First-principles data

formula & symmetry & system & method & minimum direct band gap E$_g$ (G0W0 on r2SCAN) [eV] & E$_g$,dir − E$_g$ (G0W0 on r2SCAN) [eV] & experimental value \\
\hline
Li2 Ni1 O3 & C2/m & - & G0W0@r2SCAN & 2.63 & 0.17 & - \\
MgIn2O2Cl4 & C2/m & start: r²SCAN & G0W0@r2SCAN & 5.60 & 0.03 & - \\
Li2WO4 & I-42d & - & G0W0@r2SCAN & 7.96 & 0.02 & - \\
Ac1 Ga1 O3 & R$\bar{3}$c & - & G0W0@r2SCAN & 5.49 & 0.16 & - \\
K2YInO4 & P2/m & start: r²SCAN & G0W0@r2SCAN & 4.91 & 0.20 & - \\
Th2ZnP2O2 & P-4m2 & start: r²SCAN & G0W0@r2SCAN & 0.88 & 0.00 & - \\
Mg1 S2 Sr1 & R$\bar{3}$m & - & G0W0@r2SCAN & 4.89 & 0.45 & - \\
HfOS & P213 & start: r²SCAN & G0W0@r2SCAN & 5.08 & 0.76 & - \\
B1 P1 S2 Se2 & C2 & - & G0W0@r2SCAN & 3.25 & 0.15 & - \\
Cd1 Li2 S4 Si1 & I$\bar{4}$2m & - & G0W0@r2SCAN & 4.75 & 0.20 & Cd1 Li2 S4 Si1 (orthorhombic, Pmn21): band gap = 3.76 eV \\
Br1 F5 Y2 & P$\bar{3}$ & - & G0W0@r2SCAN & 8.15 & 0.00 & - \\
Bi1 Ca2 F1 & P2$_1$/c & start: r²SCAN & G0W0@r2SCAN & 2.01 & 0.00 & - \\